Simulation summary

compound  space group  system  method  remark  surface energy [J/m²]  observed
ZrNbFe4Sn2  P4/mmm  (103) surface  r2SCAN+rVV10  -  2.04  -
(010)-oriented As2 Ba2 Ni1 surface  #63  without spin polarization  r²SCAN  -  0.48  -
(10-10)-oriented C2 N7 Nb3 Zr6 surface  #187  -  r²SCAN  -  2.24  -
(110)-oriented CsCl-type TiBe surface  -  -  r²SCAN  -  2.67  -
(103)-oriented S surface  #58  -  r2SCAN+rVV10  -  0.15  -
(0001)-oriented As9 F1 surface  #146  -  r2SCAN+rVV10  -  0.05  -
(001)-oriented B2 Fe2 Y1 surface  #139  -  r²SCAN  -  2.10  -
Sc4PtSi4  C2/m  (114) surface  r²SCAN  -  1.45  -
(001)-oriented At4 Cs1 Rb2 Tl1 surface  #123  -  r2SCAN+rVV10  -  0.25  -
(101)-oriented As2 Be2 Mn2 Te10 Zn9 surface  #115  -  r2SCAN+rVV10  -  0.58  -
(110)-oriented Ga1 Ti2 V1 surface  #63  -  r²SCAN  -  1.90  -
Li8Au  I4/mmm  (110) surface  r²SCAN  -  0.46  -
(211)-oriented C1 Co4 Fe4 surface  #139  -  r²SCAN  -  2.39  -
Fe9Si  I41/a  (310) surface  r²SCAN  -  2.49  -
(001)-oriented Mg1 Pd2 V2 surface  #139  -  GGA-PBEsol  -  1.55  -
(130)-oriented B6 Ce1 Fe1 Mn1 surface  #44  -  r²SCAN  -  2.34  -
(111)-oriented Ge1 Mn2 Ti1 surface  #225  -  r2SCAN+rVV10  -  2.10  -
(11-5)-oriented H5 In2 O10 Tl3 surface  #6  -  r2SCAN+rVV10  -  0.96  -
(11-20)-oriented Ir3 Mn1 surface  #194  -  r²SCAN  -  2.66  -
(100)-oriented Fe2 Ga1 Sm6 surface  #71  -  r²SCAN  -  0.98  -
(100)-oriented As14 Cs10 I2 Mo1 O3 S1 surface  #1  -  r2SCAN+rVV10  perhaps lowered by a distortion  0.22  -
(001)-oriented CaFe2O4-type MgAl2O4 surface  -  -  r²SCAN  -  1.18  MgAl2O4 (spinel, Fd-3m): mean surface energy 1.8 J/m² (surface enthalpy, average over faces, derived indirectly, oxide melt solution calorimetry)
(11-23)-oriented As1 Au1 Ba1 surface  #194  -  r²SCAN  -  0.67  -
Nb2Mn3Be  P63/mmc  (11-22) surface  r²SCAN  -  2.39  -